Simulation summary

Compound & Space group & Case & Method & Remark & Result & lab value \\
\hline
Co4 Ge6 Hf1 & I-42m & - & WC & - & N(E) within ~0.4 eV of EF 0.519 states/eV per atom & - \\
calcium metavanadate (CaV2O6) & C2/c & titanium-on-vanadium substitution, on 1 of 8 sublattice sites & DFT (r2SCAN) & - & total spin magnetic moment of the cell 1 Bohr magnetons; largest on-site spin moment 0.751 Bohr magnetons & - \\
Ir1 O6 Sc3 & R-3 & yttrium-on-scandium substitution, on 1 of 12 sublattice sites & hybrid DFT (HSE06) & doubtful: it includes the strain energy of another functional's geometry & ΔE_sub 0.1 eV & - \\
N2 O1 Ta1 Y1 & Pmc21 & (1 1 0) face, film thickness 12.5 Å & TASK & - & electron affinity χ 2.4 eV & - \\
Co3 Ir1 Ni2 & P3m1 & (11-20) face, film thickness 5.1 Å & hybrid DFT (HSE06) & - & computed electronic band gap 0.0 eV & - \\
Al2 Co3 Mo3 & R32 & - & hybrid DFT (HSE06) & - & N(E) within ~0.4 eV of EF 0.606 states/eV per atom & - \\
diantimony tritelluride (Sb2Te3) & Fdd2 & tin-on-antimony substitution, on 1 of 12 sublattice sites & r2SCAN-L & doubtful: it includes the strain energy of another functional's geometry & ΔE_sub -0.3 eV & - \\
zirconium trisulphide (ZrS3) & P21/m & lanthanum-on-zirconium substitution, on 1 of 8 sublattice sites & r2SCAN+rVV10 & - & computed maximum bandgap in the neighbourhood of the Fermi energy 1.290 eV; computed E_LUMO − E_HOMO 0.000 eV & undoped ZrS3 (monoclinic, P21/m): optical gap = 2.17 eV (single crystal, optical transmission) \\
CuInSn & P4/nmm & (100) surface, 6.7 Å film & MACE-MPA-0 (machine-learned potential) & - & specific surface energy 0.5 J/m2 & - \\
Nb6 Pt1 V1 & I4/mmm & neutral niobium antisite on the platinum site, 32 atoms per supercell, pure elements as reference & r2SCAN+SOC & doubtful: it includes the strain energy of another functional's geometry & energy of formation 1.2 eV & - \\
Nb1 S4 Se4 W3 & P-6m2 & neutral sulfur vacancy (next to 3 W), 36 atoms per supercell, pure elements as reference & TM & doubtful: it includes the strain energy of another functional's geometry & energy of formation 3.8 eV & - \\
C1 Ga4 N3 Ti8 & P-3m1 & aluminum-on-gallium substitution (site 1 of 2), doped with 8.33% aluminum & LAK & - & N(E) within ~0.4 eV of EF 0.396 states/eV per atom & - \\
Cr3 Nb6 V1 Zr2 & Cmmm & - & SOGGA11 & - & N(E) within ~0.4 eV of EF 1.236 states/eV per atom & - \\
Ge1 Hf1 O8 Si1 Ti1 & Imm2 & - & DFT (r2SCAN) & doubtful: the cell and its end members may not have kept one structure & energy relative to the composition-weighted average of HfTiGe2O8 and HfTiSi2O8 in their Imm2 forms 2.592 meV per atom & - \\
Mg2 Ni9 Zr1 & R-3m & - & DFT (PBEsol) & - & N(E) within ~0.4 eV of EF 1.020 states/eV per atom & - \\
Si4C3Ge & Pmn21 & P substituting for C (site 1 of 3), 1 in 12 & DFT (PBEsol) & - & N(E) within ~0.4 eV of EF 0.177 states/eV per atom & - \\